Calculated properties

Boltzmann transport at a constant relaxation time (r²SCAN's bands fitted to HSE06's, with spin-orbit coupling) gives CdAlSbSe (R3m) (temperature: 600, bands: hse06, doping: 19) a p-type Seebeck coefficient S (10¹⁹ cm⁻³, 600 K, CRTA) of 283 μV/K, a hole conductivity effective mass at 600 K and a carrier concentration of 10¹⁹ cm⁻³ of 0.38 mₑ, a hole Fermi-surface complexity factor (carrier density 10¹⁹ cm⁻³, T = 600 K) of 1.3, a p-type PF_max (600 K, τ = 10 fs) of 10.0 μW/(cm K²), a p-type PF_max (best axis, 600 K, τ = 10 fs) of 14.2 μW/(cm K²) and a thermoelectric power factor (PF) anisotropy ratio, best/worst axis, with hole doping optimised for the best axis (T = 600 K) of 9.7.

Boltzmann transport at a constant relaxation time (r²SCAN's bands fitted to HSE06's, with spin-orbit coupling) gives CdTe2 (Pa-3) (temperature: 600, bands: hse06, doping: 19) a p-type Seebeck coefficient S (10¹⁹ cm⁻³, 600 K, CRTA) of 391 μV/K, a hole conductivity effective mass at 600 K and a carrier concentration of 10¹⁹ cm⁻³ of 0.41 mₑ, a hole Fermi-surface complexity factor (carrier density 10¹⁹ cm⁻³, T = 600 K) of 4.1, a p-type PF_max (600 K, τ = 10 fs) of 30.5 μW/(cm K²), a p-type PF_max (best axis, 600 K, τ = 10 fs) of 30.5 μW/(cm K²) and a thermoelectric power factor (PF) anisotropy ratio, best/worst axis, with hole doping optimised for the best axis (T = 600 K) of 1.0.